crystal  symmetry  functional  lowest optical phonon frequency at Γ (imaginary shown as negative) [cm⁻¹]
Fe4PtNi5  C2/m  EAM (force field)  75.59
Ti7Rh6  R-3m, rhombohedral  MACE-MPA-0 (machine-learned potential)  54.66
Ga2TaSbO8  Cmmm, orthorhombic  MACE-MPA-0 (machine-learned potential)  88.37
MoPt3Co2  P-6m2  PET-OMat-S (machine-learned potential)  53.60